Crystal  Space group  System  Method  Bandgap from single-shot GW on top of HSE06 [eV]  Smallest same-spin direct gap from G0W0 on top of HSE06 [eV]  Spin splitting of the conduction band edge (HSE06+G0W0) [eV]  VBM exchange splitting ΔE_ex (G₀W₀/HSE06) [eV]
triclinic lithium iron chromium sulfide (LiFeCr4S8)  P-1  start: HSE06  G₀W₀@HSE06  1.29  1.39  1.31  0.35